MgCd2Zn3O6 (P31m); r2SCAN+D4; G_VRH: 31.19 GPa; aggregate Young's modulus Y (VRH): 86.63 GPa; maximum phonon frequency at Γ (simulation cell): 592.7 cm⁻¹; polycrystalline Poisson's ratio ν (Hill average): 0.389; speed of sound (longitudinal, polycrystalline): 5.465 km s⁻¹; transverse acoustic velocity v_T in polycrystalline form: 2.331 km s⁻¹
ordered Cd0.5Zn0.5Te (P3m1); PBEsol; heat of formation: -0.36 eV per atom
ThPdSn (110) surface (F-43m), slab thickness = 7.1 Å; r2SCAN; average nearest-neighbour interatomic distance: 2.832 Å; extent of the slab's atomic coordinates along the surface normal: 4.878 Å; shortest nearest-neighbor distance: 2.752 Å
SnSiO4 (P-421m), (100) surface, 6.8 Å film; MACE-MPA-0 (machine-learned potential); E_surf: 0.83 J m-2
SiP, As-on-P substitution (As_P) (site 3 of 3) in a sheet, 1 of 18 replaced; AM05; ionisation energy: 5.64 eV
VMoN2 (P-3m1); PET-OMAD-S (machine-learned potential); volume per atom: 9.1 Å3/atom
r-BN, atomically thin sheet, 4L; PBE (remark: doubtful); ionisation energy: 5.46 eV
Au2O3 (010) surface (Fdd2), slab thickness = 9.6 Å; HSE06@PBE; conduction band minimum below the vacuum level: 6.24 eV
Al2CO (11-20) surface (P-6m2), slab thickness = 8.6 Å; LDA; conduction band minimum below the vacuum level: 3.08 eV
ordered Mg0.4Zn0.6S (R3m); r2SCAN; lattice parameter a: 3.887 Å; c lattice constant: 47.67 Å
Nb2AsP (Imm2), (100) surface, 8.4 Å film; PBE; E_vac − E_F: 4.57 eV
Y2InCu (P4/mmm), neutral Cu vacancy (V_Cu), 32 atoms per supercell; r2SCAN; density of electronic states g(E) within roughly 0.4 eV on either side of the Fermi level: 0.747 states/eV per atom